r²SCAN molecular dynamics run on initially bare W(110), then modified (added H: 10.6 per nm²), recoil ejection of W from the surface, kick along the outward normal to the W atom, which has 10 W-W and 3 W-H bonds to the surface and lies 1.06 Å below the highest atom, 0.85 nm² cell at 0 K, one trajectory after a recoil of 11.64 eV finished: outward normal displacement of W at t = 161.51 fs = 3.51 Å, outward normal displacement of W at t = 208.18 fs = 4.02 Å, outward normal displacement of W at t = 261.05 fs = 4.51 Å